Simulation summary

trigonal Pt5Mg5Sb (P3m1) by r2SCAN+rVV10 => total magnetic moment per atom 0.00 μB per atom
tetragonal ZrHfMg (I4mm) by DFT-r2SCAN => root mean square Fermi velocity 3.90 10⁵ m/s, a-axis plasma frequency 3.46 eV, unscreened plasma frequency along b 3.46 eV, plasma frequency along the c axis 2.33 eV
SiO2 (I-42d), temperature: 600 by DFT-r2SCAN => r2SCAN Boltzmann-transport lattice thermal conductivity κl along the best-conducting direction at 600 K 5.33 W/(m·K), direction-averaged phonon thermal conductivity of the isotopically pure crystal at 600 K from the Boltzmann transport equation with r2SCAN 5.26 W/(m·K), fractional four-phonon contribution to the inverse lifetime of heat-carrying phonons at 600 K from Boltzmann transport theory at the r2SCAN level 40.0 %, phonon MFP at 50% of cumulative κL at 600 K from the Boltzmann transport equation with r2SCAN 3.4 nm, a-axis lattice thermal conductivity at 600 K (r2SCAN, phonon BTE) 5.33 W/(m·K), lattice thermal conductivity along the b axis at 600 K (BTE, r2SCAN) 5.33 W/(m·K)
monoclinic TiHf2Sc2MgN6 (C2/m) by DFT-r2SCAN => smallest eigenvalue of the plasma frequency tensor 4.68 eV, second-highest principal plasma energy divided by the highest 0.94, flat-surface solar absorptance 54 %, daylight transmittance at a film thickness of 200 nm 7 %, quasi-static Q_LSPR (−ε1/ε2) at 555 nm 0.00, reflectance at 555 nm 11 %
hexagonal W2TaTlTe6 (P-62m) by r2SCAN+rVV10 => shear elastic modulus 22 GPa, modulus of elasticity in tension 55 GPa
tetragonal ZnCdGe2As4 (I-4), wavelength: 850, thickness: 800, diameter: 10, bias: 2.8, gap: HSE06, bands: hse06 by AMSET (on HSE06's bands) => μe in the photodiode 8922.6 cm²/(V s), μh (photodiode) 472.2 cm²/(V s)
hexagonal TiZrB4 (P6/mmm) by DFT-r2SCAN => E_f -1.07 eV per atom
SrTcO3 (Pm-3m) by r2SCAN with the gap of HSE06, with independent particles => Im(ñ) of the film at 365 nm 1.56, refractive index n of the film at 365 nm 3.81
monoclinic IrLaB (P2_1/c) by DFT-PBEsol => E_f -0.65 eV per atom
monoclinic CdCu2SiTeS3 (Cm) by Boltzmann equation in r2SCAN => wave-like tunneling fraction of the lattice thermal conductivity at 300 K from the Boltzmann transport equation with r2SCAN 2.89 %, ratio of κL in the most conductive direction to that in the least conductive at 300 K (Boltzmann transport, r²SCAN) 1.21, lowest directional κL at 300 K (r2SCAN, phonon BTE) 3.11 W/(m·K), average phonon linewidth-to-frequency ratio at 300 K from the Boltzmann transport equation with r2SCAN 3.80 %, directionally averaged lattice thermal conductivity κL at 300 K from the r2SCAN phonon BTE 3.40 W/(m·K)
hexagonal NbKO2 (P-6m2) by DFT-r2SCAN => density 5.40 g cm⁻³, energy above the convex hull of competing phases 18 meV atom⁻¹, cohesive energy Ec 5.57 eV per atom
cubic InSc4CdO8(100) slab (F-43m) by DFT-r2SCAN => vacuum work function 3.02 eV